O vacancy near the interface of SiO2 on the polar faces of GaN, 4.8 Å inside the a-SiO2 layer, measured from interface 2 with the N-face (000-1) of GaN, site bonded to 2 Si atoms by r2SCAN meta-GGA (remark: one site in one model; a metastable level in HSE06; a nearby site is lower; a lower state of another sort isn't counted; the same calculation in HSE06 missed its lab check) → thermodynamic charge-state transition energy (+2/+1) from the valence band top of GaN 0.84 eV